* hydrogen interstitial near the heterointerface of an amorphous HfO2 film on amorphous InGaZn4O7, amorphous InGaZn4O7 layer, 3.4 Å away from interface 1, bonded to 1 oxygen when the charge is +1 and to 2 zinc when it is -1: DFT-HSE06 (remark: one site in one model; shallow levels aren't counted) stable charge across the gap of amorphous InGaZn4O7 1 e